PBE0-1/3 run on BaSrScSbO6 (Cm) finished: frequency of the highest optical mode at Γ in the computed cell = 810.0 cm-1
DFT-HSE06 run on K2In2As2O (C2/m) finished: frequency of the highest optical mode at Γ in the computed cell = 592.5 cm-1